DFT results

1. non-crystalline InGaZnO₄, O atom (bonded to 2 In, 1 Ga and 1 Zn; 3.34 Å from the defect) at interstitial H (charge +1; as a hydroxyl; nearest metals Zn at 2.5 Å, Zn at 2.5 Å, In at 2.6 Å, In at 2.8 Å and In at 3.1 Å): HSE06 on r2SCAN geometries (remark: such values missed their lab check; a learned potential made the glass; includes a lasting rearrangement of the glass) C_Q(¹⁷O) 1.89 MHz
2. amorphous oxide with a metal composition of In:Ga:Zn = 2:1:2, O atom (bonded to 2 In, 1 Ga and 1 Zn; 2.90 Å from the defect) at an O vacancy holding one H (charge +1; as H on metal; the missing O was bonded to 3 In and 1 Ga; nearest metals Ga at 1.8 Å, In at 2.4 Å, In at 2.5 Å, In at 2.5 Å and Ga at 3.6 Å): HSE06 on r2SCAN geometries (remark: such values missed their lab check; a learned potential made the glass) C_Q(¹⁷O) 2.99 MHz